Compound; Space group; Functional; V/N [Å^3/atom]
Rb3PuO4(OH)2·H2O; No. 14; r²SCAN+U; 14
CrFe3Ni6; No. 11; r²SCAN; 11
Sr2CrSnO6; C2/m; r²SCAN+U; 12
Cu12Zn5Ga2; No. 12; r²SCAN; 13
BeN6O14; Fdd2; r²SCAN+rVV10; 11
NdHoGeCl2; No. 156; r²SCAN+rVV10; 27
MgAg2In2; No. 164; r²SCAN; 21
Sr8AuN4; No. 166; r²SCAN+rVV10; 28
Li4ZrTiO6; No. 5; r²SCAN; 10
SeBr3Cl; No. 31; r²SCAN+rVV10; 32
NiMn2N2; I4/mmm; r²SCAN; 10
SrCaPt8B2; No. 191; r²SCAN; 16